Task: estimate the HSE06 ΔSCF on r2SCAN geometries result for Mo on In's site in bixbyite In2O3 (Ia-3) (charge +3, on the In site with 6 O at 2.13 to 2.23 Å, atom: O with 1 Mo at 1.86 Å and 3 In at 2.36 to 2.44 Å, 1.9 Å from the defect) (remark: such values missed their lab check).
Answer: change in oxygen 1s binding energy from its perfect-crystal value 2.04 eV

Q: What does HSE06 ΔSCF on r2SCAN geometries give for an O atom (of a hydroxyl; neighbours Zn at 1.99 Å (which has 5 O), Zn at 2.00 Å (5 O), Ga at 2.21 Å (5 O); H at 0.989 Å; 0.99 Å from the defect) at interstitial H (charge -1; as a hydroxyl; nearest metals Zn at 2.4 Å, Zn at 2.4 Å, Zn at 2.6 Å, Ga at 2.7 Å and Ga at 2.8 Å) in amorphous InGaZnO_x (In/Ga/Zn molar ratio 1/3/6) (remark: a learned potential made the glass; metals trap two of the electrons, and in HSE06 such forms are almost never as stable as charge +1; includes a lasting rearrangement of the glass; without the cell's charged background, about 0.2 eV higher per unit of positive charge)?
A: The O 1s XPS binding energy shift vs. the mean over O atoms in the defect-free film is 0.45 eV.

Task: estimate the LAK ΔSCF on r2SCAN geometries result for an O atom (bonded to 3 Hf at 2.07 to 2.21 Å; 4.2 Å into the amorphous HfO2 from the electrode's outer plane) in a stack of a-HfO2 between two TaN(001) contacts (remark: atoms' shifts narrowly missed their lab check; one small model of the interface; the shift's zero is unsure by a few tenths of an eV).
Answer: ΔBE(O 1s) vs. the mean in amorphous HfO2 at 3–5.5 Å from the metal 0.09 eV

Q: What does HSE06 ΔSCF on r2SCAN+rVV10 geometries give for an O atom (in H3O4Ru; bonded to H and Ru, and to Si of the surface; O-Ru 2.25 Å, O-surface Si 1.70 Å) of reacted RuO4 (split into ORu (on C and Si) and 3 × OH (with H from the slab, on Si)) on (0001)-oriented 4H-SiC with all top-layer Si atoms capped 1:1 by H (surface coverage 1.02 nm⁻²) (remark: not checked against measurements; other products may be lower)?
A: The O 1s XPS chemical shift referenced to the O atom bonded to Ru in the free RuO4 molecule is -1.44 eV.

Task: estimate the HSE06 ΔSCF on r2SCAN+rVV10 geometries result for an O atom (bonded to Mo) of intact adsorbed MoOCl4 on SiO2(101) (α-cristobalite, single SiOH: 4.9 nm⁻²) (surface coverage 0.61 nm⁻²) (remark: not checked against measurements).
Answer: O 1s XPS chemical shift referenced to the O atom bonded to Mo in the free MoOCl4 molecule -1.09 eV

Task: estimate the PBEsol ΔSCF on r2SCAN+rVV10 geometries result for an O atom (in HO4Ru; bonded to H and Ru) of reacted RuO4 (turned into HO4Ru (with H from the slab, on Ru)) on Ru(0001) surface with a monolayer of hydrogen adsorbed at fcc hollow sites (surface coverage 0.99 nm⁻²) (remark: not checked against measurements; other products may be lower).
Answer: O 1s core-electron binding energy shift (ΔCEBE) relative to O bound to Ru in an isolated RuO4 molecule once the adsorbate-free substrate's work function is added -3.67 eV

Task: estimate the r2SCAN ΔSCF on r2SCAN+rVV10 geometries result for an O atom (bonded to C; O-C 1.15 Å; one of 2 alike) of intact adsorbed Co(CO)3(NO) on bare Si(100), with buckled dimers (p(2×2)) (coverage 0.85 per nm²) (remark: not checked against measurements; less sure, as electrons probably drifted into a level that the hole pulls down).
Answer: O 1s XPS chemical shift referenced to the O atom bonded to C in the free Co(CO)3(NO) molecule -2.21 eV and core-hole screening part of the O 1s CLS relative to O bonded to C in an isolated Co(CO)3(NO) molecule -2.14 eV

Task: estimate the HSE06 ΔSCF result for an O atom (bonded to 2 Si at 1.67 Å and 1 Na at 2.37 Å; bonded to the added Na; 4.3 Å into the amorphous SiO2 from the interface) at interstitial Na (charge +1; 2.9 Å into the amorphous SiO2 from the interface) in a stack of SiO2/Si3N4 (remark: atoms' shifts narrowly missed their lab check; one small model of the interface).
Answer: ΔE_B(O 1s) relative to the same atom in the defect-free system 1.10 eV

Q: What does r2SCAN ΔSCF give for an O atom (neighbours Zn at 1.93 Å (which has 4 O), Zn at 2.04 Å (4 O), Zn at 2.10 Å (3 O), In at 2.14 Å (5 O); 2.95 Å from the defect) at an O vacancy holding two H (charge 0; as two H on metals; the missing O was bonded to 3 Zn; nearest metals Zn at 1.6 Å, Zn at 2.1 Å, Zn at 2.3 Å, Zn at 3.1 Å and In at 3.7 Å) in melt-quenched amorphous InGaZnO4 (quench rate 270 K/ps) (remark: not checked against measurements; a learned potential made the glass)?
A: The O 1s XPS binding energy shift vs. the mean over O atoms in the defect-free film is 0.56 eV.

Task: estimate the r2SCAN ΔSCF result for an O atom (neighbours Zn at 1.95 Å (which has 4 O), Zn at 1.98 Å (4 O), Zn at 2.09 Å (3 O), Zn at 2.09 Å (5 O); 2.67 Å from the defect) at interstitial H (charge -1; as H on metal; nearest metals Zn at 1.7 Å, Zn at 1.8 Å, Zn at 1.9 Å, Ga at 3.1 Å and Ga at 3.5 Å) in amorphous gallium zinc oxide with an atomic Ga:Zn ratio of 2:1 (remark: not checked against measurements; a learned potential made the glass; usually not the lowest form at this charge; includes a lasting rearrangement of the glass; without the cell's charged background, about 0.2 eV higher per unit of positive charge).
Answer: O 1s XPS binding energy shift vs. the mean over O atoms in the defect-free film -1.07 eV

Task: estimate the HSE06 ΔSCF result for an O atom (bonded to 2 Al at 1.71 to 1.73 Å and 1 In at 2.24 Å; 0.6 Å into the amorphous In3GaZn2O8 from the interface) in a stack of non-crystalline Al2O3 layer over a non-crystalline In3GaZn2O8 underlayer (remark: atoms' shifts narrowly missed their lab check; one small model of the interface).
Answer: O 1s BE shift (reference: mean peak position inside the amorphous In3GaZn2O8 film) 0.22 eV

Task: estimate the LAK ΔSCF on r2SCAN geometries result for an O atom (neighbours Ga at 1.88 Å (which has 4 O), Ga at 1.90 Å (4 O), Ga at 1.99 Å (5 O); 3.3 Å from the defect) at an O vacancy (charge +2; the missing O was bonded to 1 In, 1 Ga and 1 Zn; nearest metals Zn at 2.4 Å, In at 2.5 Å, Ga at 2.8 Å, Zn at 3.1 Å and Zn at 3.3 Å) in amorphous InGaZnO_x (In/Ga/Zn molar ratio 1/3/2) (remark: not checked against measurements; a learned potential made the glass; without the cell's charged background, about 0.2 eV higher per unit of positive charge).
Answer: O 1s XPS binding energy shift vs. the mean over O atoms in the defect-free film 0.42 eV

Q: What does HSE06 ΔSCF give for an O atom (bonded to 2 Si at 1.61 Å with an angle of 144°; 5.7 Å into the amorphous SiO2 from the interface) in a stack of SiO2 on Si0.75Ge0.25(001) strained to Si (remark: atoms' shifts narrowly missed their lab check; one small model of the interface; the alloy is an ordered stand-in)?
A: The O 1s BE shift (reference: mean peak position inside the amorphous SiO2 film) is -0.01 eV.

Q: What does r2SCAN ΔSCF on r2SCAN+rVV10 geometries give for an O atom (bonded to H and C, and to Hf of the surface; donating an H bond to O) of intact adsorbed iPrOH on hydroxylated monoclinic HfO2(-111) surface (2.3 terminal OH/nm², 2.3 bridging OH/nm²) (surface coverage 0.76 nm⁻²) (remark: not checked against measurements)?
A: The core-level O 1s binding-energy shift (relative to O bonded to H and C in gaseous iPrOH) is -0.87 eV, the initial-state part of the O 1s shift (relative to O bonded to H and C in gaseous iPrOH) is 1.02 eV and the final-state (screening) part of the O 1s shift (relative to O bonded to H and C in gaseous iPrOH) is -1.89 eV.

Q: What does HSE06 ΔSCF give for an O atom (bonded to 2 Si at 1.63 to 1.64 Å with an angle of 138°; 3.2 Å from the defect's centre; 0.1 Å into the Si from the interface) at a Si dangling bond (backed by three Si, a centre of the Pb family) (charge 0; spin moment 1 μB; 1.3 Å into the Si from the interface) in a stack of Si(001)–SiO2 interface model 4 (remark: atoms' shifts narrowly missed their lab check; one small model of the interface; the mean of any spin-split line; includes this model's interface dipole)?
A: The O 1s BE shift (reference: mean peak position inside the amorphous SiO2, defect absent) is -1.11 eV.

Task: estimate the r2SCAN ΔSCF on r2SCAN+rVV10 geometries result for an O atom (bonded to C, and to W of the surface) of intact adsorbed Mo(CO)6 on uncovered (110) face of tungsten (surface coverage 0.88 nm⁻²) (remark: not checked against measurements; at best metastable, as a reacted form is lower).
Answer: shift in oxygen 1s binding energy, referred to the vacuum level by adding the adsorbate-free surface's work function, from that of oxygen bonded to carbon in molybdenum hexacarbonyl vapor -4.27 eV, initial-state part of the O 1s shift (relative to O bonded to C in gaseous hexacarbonylmolybdenum, after adding the adsorbate-free surface's work function) -1.22 eV and final-state (screening) part of the O 1s shift (relative to O bonded to C in gaseous hexacarbonylmolybdenum, after adding the adsorbate-free surface's work function) -3.05 eV

Task: estimate the r2SCAN ΔSCF on HSE06 geometries result for an O atom (bonded to 1 H at 1.04 Å, 1 C at 1.53 Å and 1 Si at 1.79 Å; bonded to the added H; 0.3 Å into the amorphous SiO2 from the interface) at interstitial H (charge +1; 0.5 Å into the amorphous SiO2 from the interface) in a stack of SiO2 layer on the 4H-SiC(1-100) surface (remark: atoms' shifts narrowly missed their lab check; one small model of the interface).
Answer: ΔE_B(O 1s) relative to the same atom in the defect-free system 2.96 eV

Task: estimate the PBEsol ΔSCF on HSE06 geometries result for an O atom (bonded to 2 Al at 1.73 to 1.76 Å with an angle of 115°; 3.3 Å from the defect's centre; 4.7 Å into the amorphous Al2O3 from the interface) at an O vacancy (charge 0; 5.2 Å into the amorphous Al2O3 from the interface) in a stack of non-crystalline ZrO2 layer over a non-crystalline Al2O3 underlayer (remark: atoms' shifts narrowly missed their lab check; one small model of the interface; includes this model's interface dipole).
Answer: O 1s BE shift (reference: mean peak position inside the amorphous ZrO2, defect absent) 0.28 eV, initial-state part of ΔE_B(O 1s) w.r.t. the mean E_B of interior sites in amorphous ZrO2 with the defect absent -0.65 eV and screening contribution to the O 1s binding-energy shift with respect to the average inside the a-ZrO2 without the defect 0.93 eV

Task: estimate the HSE06 ΔSCF result for an O atom (bonded to 1 Ga at 1.90 Å, 1 Hf at 2.11 Å and 2 In at 2.22 to 2.29 Å; 2.4 Å from the defect's centre; 1.2 Å into the amorphous In3GaZn2O8 from the interface) at an O vacancy (charge 0; 1.6 Å into the amorphous In3GaZn2O8 from the interface) in a stack of non-crystalline HfO2 layer over a non-crystalline In3GaZn2O8 underlayer (remark: atoms' shifts narrowly missed their lab check; one small model of the interface).
Answer: O 1s BE shift (reference: mean peak position inside the amorphous In3GaZn2O8, defect absent) 0.28 eV

Task: estimate the r2SCAN ΔSCF result for an O atom (neighbours Ga at 1.83 Å (which has 4 O), Ga at 1.84 Å (4 O), Ga at 1.86 Å (4 O); 2.45 Å from the defect) at an O vacancy holding one H (charge +1; as H on metal; the missing O was bonded to 3 Ga; nearest metals Ga at 1.8 Å, Ga at 1.8 Å, Ga at 2.6 Å, Ga at 3.1 Å and Ga at 3.4 Å) in amorphous form of Ga2O3 (remark: not checked against measurements; a learned potential made the glass; without the cell's charged background, about 0.2 eV higher per unit of positive charge).
Answer: O 1s XPS binding energy shift vs. the mean over O atoms in the defect-free film 0.64 eV

Q: What does HSE06 ΔSCF give for an O atom (bonded to 2 Si at 1.63 Å with an angle of 135°; 1.6 Å into the amorphous SiO2 from the Si/SiO2 interface at the channel's upper face) in a stack of Si(110)/SiO2/HfO2 stack (remark: atoms' shifts narrowly missed their lab check; one small model of the interface)?
A: The ΔBE(O 1s) vs. the interior mean of the a-SiO2 on the channel's top surface is -0.58 eV.

Task: estimate the r2SCAN ΔSCF result for an added O atom (bonded to 1 Ti at 1.70 Å and 1 Si at 1.81 Å with an angle of 160°; 2.0 Å into the amorphous SiO2 from the electrode's outer plane) at interstitial O (2.0 Å into the amorphous SiO2 from the electrode's outer plane) in a stack of a-HfO2 and a-SiO2 between two TiN(001) electrodes (+1.7 O/nm²) (remark: atoms' shifts narrowly missed their lab check; one small model of the interface; the shift's zero is unsure by a few tenths of an eV; includes this model's interface dipole).
Answer: O 1s binding energy minus its average over sites 3 to 5.5 Å from the metal in amorphous HfO2 without the defect -1.77 eV

Q: What does PBEsol ΔSCF on r2SCAN geometries give for an arsenic atom occupying an aluminum lattice site in sapphire (Al2O3) (charge +2, atom: O with 1 As at 1.80 Å and 3 Al at 1.93 to 2.12 Å, 1.8 Å from the defect) (remark: such values missed their lab check)?
A: The change in oxygen 1s binding energy from its perfect-crystal value is 1.62 eV.

Task: estimate the r2SCAN ΔSCF on HSE06 geometries result for an O atom (bonded to 4 Al at 1.86 to 2.05 Å; 5.2 Å from the defect's centre; 5.2 Å into the amorphous Al2O3 from the interface) at an O vacancy (charge +2; 5.8 Å into the amorphous Al2O3 from the interface) in a stack of Al2O3 on In0.5Ga0.5As(001) (cation-term.) (remark: atoms' shifts narrowly missed their lab check; one small model of the interface; the alloy is an ordered stand-in; atoms move off their sites).
Answer: ΔE_B(O 1s) relative to the same atom in the defect-free system 1.76 eV